1. a-SiO₂ slab with 4.1 surface OH per nm², reaction O-[C4H12NSi]* + Hf(MeCp)2Me(OMe) → O-Hf(MeCp)2(OMe)* + [C4H12NSi]Me (Hf(MeCp)2Me(OMe) = methoxo(methyl)bis(methylcyclopentadienyl)hafnium) at a full inhibitor layer of bis(dimethylamino)dimethylsilane (bound by SiMe2(NMe2)2 + H* → SiC4H12N* + C2H7N; 2.1 per nm²), cell footprint 1.45 nm², gas pressure set to 10 Pa: transition-state theory on r2SCAN+rVV10 (remark: not checked against measurements; a higher saddle may lie on the way; an unconfirmed saddle; one patch of a glass that a learned potential made; the slab has a lower form; with estimated vibrations) log₁₀ of the Arrhenius prefactor for the surface reaction starting from the adsorbed state, in s⁻¹, at 250 °C 12.8, common logarithm of the forward reaction rate coefficient (per second, from the adsorbed state) at 250 °C -14.5
2. pristine Ru(0001), reaction [C6H5N]H* + Hf(NMe2)4 → [C6H5N]Hf(NMe2)3* + HNMe2 (Hf(NMe2)4 = tetrakis(dimethylamido)hafnium) at a full inhibitor layer of aniline (bound by aniline → C6H6N* + ½ H2; 1.9 per nm²), cell footprint 1.57 nm², gas pressure set to 10 Pa: transition-state theory on r2SCAN+rVV10 (remark: not checked against measurements; with estimated vibrations) log₁₀ of the Arrhenius prefactor for the surface reaction starting from the adsorbed state, in s⁻¹, at 250 °C 13.1, common logarithm of the forward reaction rate coefficient (per second, from the adsorbed state) at 250 °C 7.3